r2SCAN predicts that In₃GaAs₄ (P3m1) has a density ρ of 5.471 g/cm3, an average distance from each atom to its closest neighbor of 2.572 Å, a lattice constant a of 4.232 Å, a cell length c of 13.97 Å and an average As-site bond length (4 nearest neighbors) of 2.602 Å.

r2SCAN predicts that Ta₃Cu (Pm-3n) has a density ρ of 15.16 g/cm3, an average distance from each atom to its closest neighbor of 2.627 Å, a lattice constant a of 5.103 Å and an average Cu-site bond length (12 nearest neighbors) of 2.853 Å.

r2SCAN predicts that K₂BaTa₂O₇ (I4/mmm) has a density ρ of 6.479 g/cm3, an average distance from each atom to its closest neighbor of 2.156 Å, a lattice constant a of 4.011 Å, a cell length c of 21.96 Å and an average Ba-site bond length (12 nearest neighbors) of 2.840 Å.

r2SCAN predicts that RbB₃S₅ (P1) has a density ρ of 2.324 g/cm3, an average distance from each atom to its closest neighbor of 1.991 Å, a lattice constant a of 5.493 Å, a b of 6.081 Å, a cell length c of 6.548 Å and an average Rb-site bond length (16 nearest neighbors) of 3.744 Å.

r2SCAN predicts that ScPdIn2 (P4/mmm) has a density ρ of 7.971 g/cm3, an average distance from each atom to its closest neighbor of 2.899 Å, a lattice constant a of 3.276 Å, a cell length c of 7.394 Å and an average Sc-site bond length (12 nearest neighbors) of 3.164 Å.

r2SCAN gives ZrAuGa (P6₃mc) a density ρ of 10.67 g/cm3, an average distance from each atom to its closest neighbor of 2.676 Å, a lattice constant a of 4.381 Å, a cell length c of 6.702 Å and a minimum distance from Au to any other atom of 2.597 Å.

r2SCAN predicts that AlVCl6 (R-3) has a density ρ of 2.887 g/cm3, an average distance from each atom to its closest neighbor of 2.345 Å, a lattice constant a of 5.994 Å, a cell length c of 16.11 Å, an average bond length from V to its 6 closest atoms of 2.396 Å and an average bond length from Al to its 6 closest atoms of 2.337 Å.

HSE06 predicts that Al₄Se₃S₃ (P1) has a density ρ of 3.074 g/cm3, an average distance from each atom to its closest neighbor of 2.310 Å, a lattice constant a of 6.677 Å, a b of 6.748 Å, a cell length c of 7.118 Å and an average bond length from Se to its 2 closest atoms of 2.347 Å.

r2SCAN predicts that Ti₂Se₃ (R-3c) has a density ρ of 5.329 g/cm3, an average distance from each atom to its closest neighbor of 2.550 Å, a lattice constant a of 6.396 Å, a cell length c of 17.56 Å and an average Ti-site bond length (6 nearest neighbors) of 2.586 Å.

r2SCAN predicts that La₄Ni₂Zn₂BC (I4/mmm) has a density ρ of 6.303 g/cm3, an average distance from each atom to its closest neighbor of 2.454 Å, a lattice constant a of 7.653 Å, a cell length c of 7.437 Å, an average bond length from C to its 2 closest atoms of 1.853 Å and an average bond length from B to its 2 closest atoms of 1.866 Å.

r2SCAN gives Al₇P₆As (R3m) a density ρ of 2.555 g/cm3, an average distance from each atom to its closest neighbor of 2.376 Å, a lattice constant a of 3.894 Å, a cell length c of 66.77 Å and an average Al-site bond length (4 nearest neighbors) of 2.385 Å.

r2SCAN predicts that Ti₂Tl (I4/mmm) has a density ρ of 8.913 g/cm3, an average distance from each atom to its closest neighbor of 2.854 Å, a lattice constant a of 3.384 Å, a cell length c of 9.767 Å and an average Ti-site bond length (9 nearest neighbors) of 2.909 Å.